First-principles data

Within BEEF-vdW on rev-vdW-DF2 geometries, an ordered monolayer of the thiol C11H25NS (R-SH → RS* + H*, R = 11-aminoundecyl, H* on a surface anion) on uncoated AlN(10-10) substrate (remark: not checked against measurements; a small difference, which magnifies errors) is found to have a differential reaction energy per molecule from 2.59 to 3.24 molecules/nm² (negative = favorable) of -3.5 eV and a differential reaction energy per molecule from 3.24 to 4.32 molecules/nm² (negative = favorable) of -3.5 eV.
An ordered monolayer of the phosphonic acid C11H25O3P (R-PO(OH)2 → RPO3H* + ½ H2, R = undecyl) on (111) face of bare gold was studied in r²SCAN+rVV10 on rev-vdW-DF2 geometries (remark: not checked against measurements; without the herringbone reconstruction; a small difference, which magnifies errors), where its differential reaction energy per molecule from 3.43 to 3.92 molecules/nm² (negative = favorable) equals -1.5 eV and its differential reaction energy per molecule from 3.92 to 4.58 molecules/nm² (negative = favorable) equals -2.0 eV.
An ordered monolayer of the alcohol C12H26O (R-OH → RO* + ½ H2, R = dodecyl) on (111) face of bare silver was studied in r²SCAN+rVV10 on rev-vdW-DF2 geometries (remark: not checked against measurements; a small difference, which magnifies errors), where its differential reaction energy per molecule from 3.97 to 4.63 molecules/nm² (negative = favorable) equals -1.0 eV and its differential reaction energy per molecule from 4.63 to 5.56 molecules/nm² (negative = favorable) equals -0.8 eV.
An ordered monolayer of the thiol C18H38S (R-SH → RS* + ½ H2, R = octadecyl) on (0001) face of bare ruthenium was studied in r²SCAN+rVV10 on rev-vdW-DF2 geometries (remark: not checked against measurements; a small difference, which magnifies errors), where its differential reaction energy per molecule from 3.97 to 4.54 molecules/nm² (negative = favorable) equals -3.8 eV and its differential reaction energy per molecule from 4.54 to 5.29 molecules/nm² (negative = favorable) equals -3.0 eV.
An ordered monolayer of the alcohol C8H18O (R-OH → RO* + H*, R = octyl, H* on a surface anion) on bare tetragonal SrTiO3(001), TiO2-ended was studied in rev-vdW-DF2 (remark: not checked against measurements; a small difference, which magnifies errors), where its differential reaction energy per molecule from 3.30 to 4.95 molecules/nm² (negative = favorable) equals -1.6 eV.
Within r²SCAN+rVV10 on rev-vdW-DF2 geometries, an ordered monolayer of the phosphonic acid C8H19O3P (R-PO(OH)2 → RPO3H* + ½ H2, R = octyl) on bare WC(0001), ending in W (remark: not checked against measurements; a small difference, which magnifies errors) is found to have a differential reaction energy per molecule from 3.42 to 3.90 molecules/nm² (negative = favorable) of -4.3 eV and a differential reaction energy per molecule from 3.90 to 4.55 molecules/nm² (negative = favorable) of -5.1 eV.
Within rev-vdW-DF2, an ordered monolayer of the phosphonic acid C6H7O3P (R-PO(OH)2 → RPO3H* + ½ H2, R = phenyl) on (0001) face of bare rhenium (remark: not checked against measurements; a small difference, which magnifies errors) is found to have a differential reaction energy per molecule from 3.81 to 4.36 molecules/nm² (negative = favorable) of -3.1 eV and a differential reaction energy per molecule from 4.36 to 5.08 molecules/nm² (negative = favorable) of -3.3 eV.
An ordered monolayer of the carboxylic acid C9H18O2 (R-COOH → RCOO* + ½ H2, R = octyl) on bare θ-TaN(0001), ending in Ta was studied in r²SCAN+rVV10 on rev-vdW-DF2 geometries (remark: not checked against measurements; the uncoated surface has a lower, rebuilt form; a small difference, which magnifies errors; at one density or more, a carboxylate has bent over, and binds through its carbon too), where its differential reaction energy per molecule from 3.84 to 4.48 molecules/nm² (negative = favorable) equals -3.2 eV and its differential reaction energy per molecule from 4.48 to 5.38 molecules/nm² (negative = favorable) equals -1.3 eV.
An ordered monolayer of the amine C18H39N (R-NH2 → RNH2*, R = octadecyl) on (111) face of bare rhodium was studied in BEEF-vdW on rev-vdW-DF2 geometries (remark: not checked against measurements; a small difference, which magnifies errors), where its differential reaction energy per molecule from 4.02 to 4.60 molecules/nm² (negative = favorable) equals -1.7 eV and its differential reaction energy per molecule from 4.60 to 5.36 molecules/nm² (negative = favorable) equals -2.5 eV.
Within rev-vdW-DF2, an ordered monolayer of the carboxylic acid C7H5F9O2 (R-COOH → RCOO* + ½ H2, R = 1H,1H,2H,2H-perfluorohexyl) on bare NiAl(110) (remark: not checked against measurements; a small difference, which magnifies errors) is found to have a differential reaction energy per molecule from 2.47 to 2.89 molecules/nm² (negative = favorable) of -2.3 eV and a differential reaction energy per molecule from 2.89 to 3.46 molecules/nm² (negative = favorable) of -1.2 eV.
An ordered monolayer of the silanetriol C11H24O3Si (O-H* + R-Si(OH)3 → O-Si(OH)2R* + H2O, R = undec-10-enyl) on hydroxylated α-Al2O3(0001) slab with 15.3 bridging OH per nm² of surface was studied in optB88-vdW on rev-vdW-DF2 geometries (remark: not checked against measurements; the silanes aren't cross-linked; a small difference, which magnifies errors), where its differential reaction energy per molecule from 3.41 to 5.11 molecules/nm² (negative = favorable) equals -0.5 eV.
Within optB88-vdW on rev-vdW-DF2 geometries, an ordered monolayer of the sulfonic acid C4H10O3S (R-SO3H → RSO3* + ½ H2, R = butyl) on (110) face of bare tantalum (remark: not checked against measurements; a small difference, which magnifies errors) is found to have a differential reaction energy per molecule from 3.72 to 4.35 molecules/nm² (negative = favorable) of -2.9 eV and a differential reaction energy per molecule from 4.35 to 5.21 molecules/nm² (negative = favorable) of -2.7 eV.
An ordered monolayer of the thiol C12H23F3S (R-SH → RS* + ½ H2, R = 12,12,12-trifluorododecyl) on (111) face of bare nickel was studied in optB88-vdW on rev-vdW-DF2 geometries (remark: not checked against measurements; a small difference, which magnifies errors), where its differential reaction energy per molecule from 3.21 to 3.85 molecules/nm² (negative = favorable) equals -2.7 eV and its differential reaction energy per molecule from 3.85 to 4.81 molecules/nm² (negative = favorable) equals -3.1 eV.
An ordered monolayer of the phosphonic acid C18H39O3P (R-PO(OH)2 → RPO3H* + ½ H2, R = octadecyl) on bare CoSi2(111), ending in a Si-Co-Si trilayer was studied in rev-vdW-DF2 (remark: not checked against measurements; a small difference, which magnifies errors; at one density or more, a proton has passed between the heads, so the equation gives their average form; at one density or more, includes a rearrangement of the surface), where its differential reaction energy per molecule from 3.28 to 4.10 molecules/nm² (negative = favorable) equals -4.1 eV.
Within optB88-vdW on rev-vdW-DF2 geometries, an ordered monolayer of the phosphonic acid C12H27O3P (R-PO(OH)2 → RPO3H* + H*, R = dodecyl, H* on a surface anion) on pristine (110) surface of rutile SnO2 (remark: not checked against measurements; sensitive to the slab's thickness; a small difference, which magnifies errors; at one density or more, a proton has passed between the heads, so the equation gives their average form; at one density or more, protons moved, so the layer isn't quite the equation's product) is found to have a differential reaction energy per molecule from 2.33 to 3.11 molecules/nm² (negative = favorable) of -3.7 eV.
An ordered monolayer of the alcohol C18H38O (R-OH → RO* + H*, R = octadecyl, H* on a surface anion) on uncoated GaN(10-10) substrate was studied in rev-vdW-DF2 (remark: not checked against measurements; a small difference, which magnifies errors), where its differential reaction energy per molecule from 2.43 to 3.04 molecules/nm² (negative = favorable) equals -4.2 eV and its differential reaction energy per molecule from 3.04 to 4.06 molecules/nm² (negative = favorable) equals -4.1 eV.
Within optB88-vdW on rev-vdW-DF2 geometries, an ordered monolayer of the phosphonic acid C12H24F3O3P (R-PO(OH)2 → RPO3H* + H*, R = 12,12,12-trifluorododecyl, H* on a surface anion) on pristine (110) surface of rutile TiO2 (remark: not checked against measurements; sensitive to the slab's thickness; a small difference, which magnifies errors; at one density or more, not every molecule is bonded to the surface; at one density or more, protons moved, so the layer isn't quite the equation's product) is found to have a differential reaction energy per molecule from 3.49 to 3.92 molecules/nm² (negative = favorable) of -1.6 eV.
Within r²SCAN+rVV10 on rev-vdW-DF2 geometries, an ordered monolayer of the thiol C18H38S (R-SH → RS* + H*, R = octadecyl, H* on a surface anion) on pristine (010) surface of β-Ga2O3 (remark: not checked against measurements; the uncoated surface has a lower, rebuilt form; a small difference, which magnifies errors; at one density or more, includes a rearrangement of the surface) is found to have a differential reaction energy per molecule from 1.46 to 2.91 molecules/nm² (negative = favorable) of -3.6 eV.
An ordered monolayer of the phosphonic acid C11H23O3P (R-PO(OH)2 → RPO3H* + ½ H2, R = undec-10-enyl) on (110) face of bare tungsten was studied in r²SCAN+rVV10 on rev-vdW-DF2 geometries (remark: not checked against measurements; a small difference, which magnifies errors), where its differential reaction energy per molecule from 3.54 to 4.04 molecules/nm² (negative = favorable) equals -4.1 eV and its differential reaction energy per molecule from 4.04 to 4.72 molecules/nm² (negative = favorable) equals -5.1 eV.
An ordered monolayer of the amine C10H6F17N (R-NH2 → RNH2*, R = 1H,1H,2H,2H-perfluorodecyl) on (0001) face of bare titanium was studied in rev-vdW-DF2 (remark: not checked against measurements; r2SCAN+rVV10's magnetism here may be an artefact; a small difference, which magnifies errors; at one density or more, without spin, though the layer may be magnetic), where its differential reaction energy per molecule from 2.25 to 2.69 molecules/nm² (negative = favorable) equals -2.0 eV and its differential reaction energy per molecule from 2.69 to 3.37 molecules/nm² (negative = favorable) equals -1.7 eV.
Within optB88-vdW on rev-vdW-DF2 geometries, an ordered monolayer of the carboxylic acid C13H26O2 (R-COOH → RCOO* + ½ H2, R = dodecyl) on bare ZrN(100) (remark: not checked against measurements; a small difference, which magnifies errors) is found to have a differential reaction energy per molecule from 3.18 to 3.82 molecules/nm² (negative = favorable) of -5.0 eV and a differential reaction energy per molecule from 3.82 to 4.77 molecules/nm² (negative = favorable) of -4.4 eV.
An ordered monolayer of the sulfonic acid C6H6O3S (R-SO3H → RSO3* + H*, R = phenyl, H* on a surface anion) on bare monoclinic ZrO2(-111) was studied in rev-vdW-DF2 (remark: not checked against measurements; a small difference, which magnifies errors), where its differential reaction energy per molecule from 2.25 to 4.51 molecules/nm² (negative = favorable) equals -1.6 eV.
Within rev-vdW-DF2, an ordered monolayer of the aminosilane C16H21NSi (O-H* + R-SiMe2(NMe2) → O-SiMe2R* + HNMe2, R = biphenyl-4-yl) on OH-terminated 4H-SiC(0001), one OH per outermost Si atom (remark: not checked against measurements; on the hexagonally stacked one of this polytype's two terraces; a small difference, which magnifies errors) is found to have a differential reaction energy per molecule from 2.44 to 3.05 molecules/nm² (negative = favorable) of -0.1 eV.
An ordered monolayer of the thiol C12H10S (R-SH → RS* + H*, R = biphenyl-4-yl, H* on a surface anion) on bare wurtzite ZnO(10-10) was studied in optB88-vdW on rev-vdW-DF2 geometries (remark: not checked against measurements; a small difference, which magnifies errors), where its differential reaction energy per molecule from 2.39 to 2.98 molecules/nm² (negative = favorable) equals -3.3 eV and its differential reaction energy per molecule from 2.98 to 3.98 molecules/nm² (negative = favorable) equals -2.5 eV.